Computed values

compound; symmetry; case; theory; result
SrHf3S6; C2/m; start: r²SCAN; G₀W₀@r²SCAN; "lifetime of electrons at 2 eV by G0W0 1.6 fs; inelastic mean free path of electrons at 2 eV by G0W0 1.0 nm; inelastic mean free path of electrons at 5 eV by G0W0 0.4 nm"
Bi4SeS2; R-3m; -; r²SCAN+rVV10; "shear modulus 17 GPa; Young's modulus 45 GPa"